[Meep, on r2SCAN with the gap of G0W0@r2SCAN] tetragonal Ca₄LaBiTe₄ [I4/m], gap: G0W0, wavelength: 248, period: 100, width: 30, height: 150: wire-grid polarizer extinction ratio at 248 nm = 40.3 dB, wire-grid polarizer transmittance at 248 nm = 43 %
[phonons alone in r2SCAN, at 300 K] trigonal Sc₂Zr₆TiC₉ [P3̄1m], spin-orbit: if heavy: electron-phonon resistivity ρe-ph at T = 300 K = 12.10 micro-ohm cm, electronic mean free path ℓ at T = 300 K from r²SCAN, with any spin–orbit coupling correction included = 13.1 nm
[r2SCAN+rVV10] tetragonal Cs₂CdSn [P4₂/m]: atomic volume = 46.4 A^3/atom
[a learned potential, at 300 K with vibrations, on a structure that the potential relaxed and DFT didn't] trigonal CaAl₄As₄ [P3̄m1]: MLIP atomic volume at 300 K with phonon contributions = 23.07 A^3/atom